| Crystal | Symmetry | Method | Remark | Mixing enthalpy with respect to Fm-3m MgO and Fm-3m ZnO [meV atom⁻¹] |
|---|---|---|---|---|
| MgO2Zn | P4/mmm | HSE | doubtful: it includes the strain energy of another functional's geometry | -3.039 |
| Mg3O4Zn | Pm-3m | PBE+D3(BJ) | doubtful: it includes the strain energy of another functional's geometry | -3.162 |
| MgO4Zn3 | Pm-3m | r²SCAN | doubtful: it includes the strain energy of another functional's geometry | -4.172 |